Calculated properties

Calculations on conduction electrons in H-type lanthanum disilicate with r²SCAN + SOC (remark: The electrons are so heavy that they may hop rather than move in bands, which the calculation assumes) yield a maximum PF/τ at 600 K of 0.53 ×10¹⁰ W/(m K² s) and a maximum PF/τ at 900 K of 0.44 ×10¹⁰ W/(m K² s).

Calculations on holes in K2H7P3O9 in P-1 with r²SCAN + SOC (remark: The holes are so heavy that they may hop rather than move in bands, which the calculation assumes) yield a maximum PF/τ at 900 K of 4.2 ×10¹⁰ W/(m K² s).

Calculations on valence-band holes in AuAsTeO₆ in P3̄1c with r²SCAN + SOC (remark: The undoped crystal's own electrons and holes change the coefficient by 10 μV/K or more up to 10²¹ per cm³ at 300 K, up to 10²¹ at 600 K and up to 10²¹ at 900 K, and the second set's often at heavier doping and lower temperature too. Those values, of which some even have their sign reversed, hang on the overlap, and on giving electrons and holes the same relaxation time. r2SCAN can close a real gap) yield a maximum PF/τ at 600 K of 13 ×10¹⁰ W/(m K² s) and a maximum PF/τ at 900 K of 6.3 ×10¹⁰ W/(m K² s).

Calculations on valence-band holes in CsHoS₂ in R3̄m with r²SCAN + SOC yield a (PF/τ)_max (300 K, abs(S) ≥ 100 μV/K) of 7.6 ×10¹⁰ W/(m K² s).

With HSE06 + SOC, we obtain for conduction electrons in zinc telluride in P6₃mc a (PF/τ)_max (300 K, abs(S) ≥ 100 μV/K) of 1.4 ×10¹⁰ W/(m K² s).

Calculations on valence-band holes in Bi₃Te₂S in P3̄m1 with HSE06 + SOC yield a maximum PF/τ at room temperature of 8.3 ×10¹⁰ W/(m K² s), a maximum PF/τ at 600 K of 6.6 ×10¹⁰ W/(m K² s) and a maximum PF/τ at 900 K of 4.3 ×10¹⁰ W/(m K² s).

With r²SCAN + SOC, we obtain for conduction electrons in n = 3 Ruddlesden-Popper Ca₄Ti₃O₁₀ a maximum PF/τ at room temperature of 9.7 ×10¹⁰ W/(m K² s), a maximum PF/τ at 600 K of 22 ×10¹⁰ W/(m K² s) and a maximum PF/τ at 900 K of 38 ×10¹⁰ W/(m K² s).

Calculations on conduction electrons in barium pyrovanadate in P1̄ with r²SCAN + SOC (remark: The electrons are so heavy that they may hop rather than move in bands, which the calculation assumes) yield a maximum PF/τ at room temperature of 3.9 ×10¹⁰ W/(m K² s), a maximum PF/τ at 600 K of 4.0 ×10¹⁰ W/(m K² s) and a maximum PF/τ at 900 K of 3.5 ×10¹⁰ W/(m K² s).

With r²SCAN + SOC, we obtain for valence-band holes in CdIn₄P₄Se in R3m (remark: The undoped crystal's own electrons and holes change the coefficient by 10 μV/K or more up to 10¹⁸ per cm³ at 900 K, and the second set's often at heavier doping and lower temperature too. Those values hang on the gap, and on giving electrons and holes the same relaxation time. r2SCAN usually makes a gap too narrow. HSE06 gives these bands a gap of 1.24 eV) a maximum PF/τ at 900 K of 36 ×10¹⁰ W/(m K² s).

With HSE06 + SOC, we obtain for valence-band holes in C₄H₁₀CuIN₂ in C2/m a maximum PF/τ at room temperature of 10 ×10¹⁰ W/(m K² s), a maximum PF/τ at 600 K of 12 ×10¹⁰ W/(m K² s) and a maximum PF/τ at 900 K of 11 ×10¹⁰ W/(m K² s).

Calculations on conduction electrons in W₃MoSe₆S₂ in P3m1 with HSE06 + SOC yield a maximum PF/τ at room temperature of 4.3 ×10¹⁰ W/(m K² s), a maximum PF/τ at 600 K of 8.4 ×10¹⁰ W/(m K² s) and a maximum PF/τ at 900 K of 15 ×10¹⁰ W/(m K² s).

Calculations on valence-band holes in orthorhombic lanthanum yttrium oxide with r²SCAN + SOC yield a maximum PF/τ at 600 K of 26 ×10¹⁰ W/(m K² s) and a maximum PF/τ at 900 K of 27 ×10¹⁰ W/(m K² s).

Calculations on conduction electrons in Zr₃Al₄C₆ in R3̄m with HSE06 + SOC yield a maximum PF/τ at 600 K of 0.092 ×10¹⁰ W/(m K² s) and a maximum PF/τ at 900 K of 0.18 ×10¹⁰ W/(m K² s).

Calculations on conduction electrons in Sr₂CuZn₂P₃ in P6₃/mmc with HSE06 + SOC yield a (PF/τ)_max (300 K, abs(S) ≥ 100 μV/K) of 15 ×10¹⁰ W/(m K² s).

Calculations on conduction electrons in Cu₃Ta₇O₁₉ in P6₃/m with r²SCAN + SOC yield a maximum PF/τ at room temperature of 12 ×10¹⁰ W/(m K² s), a maximum PF/τ at 600 K of 21 ×10¹⁰ W/(m K² s) and a maximum PF/τ at 900 K of 25 ×10¹⁰ W/(m K² s).

Calculations on conduction electrons in K₂ZrSi₃O₉ in P6₃/m with HSE06 + SOC yield a maximum PF/τ at room temperature of 3.8 ×10¹⁰ W/(m K² s).

Calculations on valence-band holes in bismuth telluride in P3̄m1 with r²SCAN + SOC (remark: The undoped crystal's own electrons and holes change the coefficient by 10 μV/K or more up to 10¹⁹ per cm³ at 300 K, up to 10²⁰ at 600 K and up to 10²⁰ at 900 K, and the second set's often at heavier doping and lower temperature too. Those values, of which some even have their sign reversed, hang on the gap, and on giving electrons and holes the same relaxation time. r2SCAN usually makes a gap too narrow. HSE06 gives these bands a gap of 0.11 eV) yield a (PF/τ)_max (300 K, abs(S) ≥ 100 μV/K) of 11 ×10¹⁰ W/(m K² s).

Calculations on electrons in Ba5Ta2O9(O2) in C2/c with HSE06 + SOC yield a maximum PF/τ at room temperature of 6.6 ×10¹⁰ W/(m K² s), a maximum PF/τ at 600 K of 13 ×10¹⁰ W/(m K² s) and a maximum PF/τ at 900 K of 19 ×10¹⁰ W/(m K² s).

With HSE06 + SOC, we obtain for valence-band holes in LaBiO₃ in R3c a maximum PF/τ at room temperature of 14 ×10¹⁰ W/(m K² s), a maximum PF/τ at 600 K of 20 ×10¹⁰ W/(m K² s) and a maximum PF/τ at 900 K of 19 ×10¹⁰ W/(m K² s).

With HSE06 + SOC, we obtain for conduction electrons in Ba₂SnS₃F₂ in Pnma a maximum PF/τ at room temperature of 4.0 ×10¹⁰ W/(m K² s), a maximum PF/τ at 600 K of 7.8 ×10¹⁰ W/(m K² s) and a maximum PF/τ at 900 K of 9.5 ×10¹⁰ W/(m K² s).

Calculations on valence-band holes in rubidium bromate in R3m with HSE06 + SOC yield a maximum PF/τ at room temperature of 5.8 ×10¹⁰ W/(m K² s), a maximum PF/τ at 600 K of 15 ×10¹⁰ W/(m K² s) and a maximum PF/τ at 900 K of 23 ×10¹⁰ W/(m K² s).

With r²SCAN + SOC, we obtain for conduction electrons in ferrielectric CIPS a (PF/τ)_max (600 K, abs(S) ≥ 100 μV/K) of 7.2 ×10¹⁰ W/(m K² s).

With HSE06 + SOC, we obtain for conduction electrons in rhombohedral antimony telluride a (PF/τ)_max (300 K, abs(S) ≥ 100 μV/K) of 2.9 ×10¹⁰ W/(m K² s).

Calculations on valence-band holes in W₃MoS₈ in P6̄m2 with r²SCAN + SOC (remark: The undoped crystal's own electrons and holes change the coefficient by 10 μV/K or more up to 10¹⁸ per cm³ at 900 K, and the second set's often at heavier doping and lower temperature too. Those values hang on the gap, and on giving electrons and holes the same relaxation time. r2SCAN usually makes a gap too narrow) yield a (PF/τ)_max (300 K, abs(S) ≥ 100 μV/K) of 2.5 ×10¹⁰ W/(m K² s), a (PF/τ)_max (600 K, abs(S) ≥ 100 μV/K) of 8.1 ×10¹⁰ W/(m K² s) and a (PF/τ)_max (900 K, abs(S) ≥ 100 μV/K) of 21 ×10¹⁰ W/(m K² s).